crystal; space group; functional; result
Sr2MgNiIn6; P-3m1; r²SCAN; "average atomic basin volume of strontium from Bader analysis 21.5 Å3; average atomic basin volume of magnesium from Bader analysis 8.5 Å3; average atomic basin volume of nickel from Bader analysis 16.5 Å3; average atomic basin volume of indium from Bader analysis 32.5 Å3"
INiO₆Sc; P3̄1c; r²SCAN; "average atomic basin volume of nickel from Bader analysis 9.7 Å3; average atomic basin volume of scandium from Bader analysis 8.3 Å3; average atomic basin volume of iodine from Bader analysis 8.4 Å3; average atomic basin volume of oxygen from Bader analysis 12.5 Å3"
La₃N₄Ta; Pmn2₁; r²SCAN; "average atomic basin volume of lanthanum from Bader analysis 24.2 Å3; average atomic basin volume of tantalum from Bader analysis 13.0 Å3; average atomic basin volume of nitrogen from Bader analysis 17.4 Å3"
AsCaIr; Cmcm; r²SCAN; "average atomic basin volume of calcium from Bader analysis 13.0 Å3; average atomic basin volume of iridium from Bader analysis 22.2 Å3; average atomic basin volume of arsenic from Bader analysis 21.7 Å3"
Ba₄O₃₆Si₁₂Sn₃Ti; P312; r²SCAN; "average atomic basin volume of barium from Bader analysis 26.3 Å3; average atomic basin volume of titanium from Bader analysis 6.7 Å3; average atomic basin volume of tin from Bader analysis 9.4 Å3; average atomic basin volume of silicon from Bader analysis 2.8 Å3; average atomic basin volume of oxygen from Bader analysis 16.3 Å3"
InMg₃Sn₄Sr₂; P4̄m2; r²SCAN; "average atomic basin volume of strontium from Bader analysis 22.8 Å3; average atomic basin volume of magnesium from Bader analysis 8.1 Å3; average atomic basin volume of indium from Bader analysis 29.9 Å3; average atomic basin volume of tin from Bader analysis 46.5 Å3"
Ca₃Cu₄O₁₁Ra₂Tl; Pmm2; r²SCAN; "average atomic basin volume of thallium from Bader analysis 19.0 Å3; average atomic basin volume of radium from Bader analysis 24.8 Å3; average atomic basin volume of calcium from Bader analysis 11.0 Å3; average atomic basin volume of copper from Bader analysis 10.8 Å3; average atomic basin volume of oxygen from Bader analysis 12.9 Å3"
O₁₃Pb₄Sb₃V; Cm; r2SCAN+U; "average atomic basin volume of lead from Bader analysis 21.1 Å3; average atomic basin volume of vanadium from Bader analysis 8.2 Å3; average atomic basin volume of antimony from Bader analysis 9.0 Å3; average atomic basin volume of oxygen from Bader analysis 13.1 Å3"